With r2SCAN+U, we obtain for CuGa$_3$O$_6$(010) surface (space group Cm, no. 8) a surface energy of 1.68 J/m2.